[HSE06 on r²SCAN+rVV10 geometries] P42/nmc tetragonal HfO₂ containing 3.12% scandium and 3.12% phosphorus on the metal sites, unstressed, disorder represented by a single Hf₃₀ScPO₆₄ quasirandom cell (remark: not checked against measurements): E_HOMO − E_HOMO(polar Pca2_1 phase), anion-aligned = -0.22 eV, anion-aligned conduction band edge, with the polar Pca21 phase's conduction band edge as zero = 0.15 eV